First-principles data

| Compound | Symmetry | Case | Theory | Result |
|---|---|---|---|---|
| LaB$_2$C$_4$ | Pm, No. 6 | - | r²SCAN | mass density 4.33 g/cm³; cohesive energy of the solid 6.98 eV per atom; total DOS at the Fermi energy 0.123 per eV per atom |
| Rb$_3$AsSe$_4$ | R3c, No. 161 | temperature: 300 | r²SCAN | lattice contribution to the thermal conductivity at 300 K, maximized over direction (Boltzmann equation, r2SCAN functional) 0.28 W m-1 K-1; average lattice thermal conductivity κ$_L$ at 300 K without isotope scattering (Boltzmann transport equation, r2SCAN) 0.27 W m-1 K-1; mode-averaged phonon linewidth normalized by frequency at 300 K with the r2SCAN meta-GGA 7.4 %; off-diagonal share of κ$_{lat}$ at 300 K with the r2SCAN meta-GGA 52 %; four-phonon scattering fraction for heat-carrying modes at 300 K from the Boltzmann transport equation with r2SCAN 22 %; phonon mean free path at 50% cumulative lattice thermal conductivity at 300 K (BTE, r2SCAN) 1.3 nm |
| GaY$_3$O$_6$ | Cmc2$_1$, No. 36 | - | r2SCAN, averaged at 300 K | ⟨m$_h$*⟩ 2.23 m_0 |
| CuLi$_2$As | F$\bar{4}$3m, No. 216 | - | DD-r2SCANH with spin-orbit coupling | E$_g$^dir − E$_g$ (DD-r2SCANH) 0.00 eV |
| Mo6IrSi | Pm-3 | compare: mixture | GGA-PBEsol | electronic band gap from the PBE functional revised for solids (PBEsol) 0.00 eV |
| Sc2NF2 | P-3m1 | - | GGA-PBEsol | intrinsic resistivity at 300 K 24.2 μΩ·cm |
| CrAgGeS$_4$ | C2/m, No. 12 | - | r2SCANh | electronic band gap (r2SCANh hybrid meta-GGA) 2.26 eV; minimum direct gap minus fundamental gap from r2SCANh 0.00 eV |
| TaO$_5$As | P2$_1$/c, No. 14 | - | r²SCAN | ion-clamped dielectric constant 3.62; lowest optical phonon frequency at Γ 45 1/cm; highest phonon frequency at Γ with the non-analytical term correction 1061 1/cm; average frequency ω$_{avg}$ of the polar lattice vibrations 206 1/cm |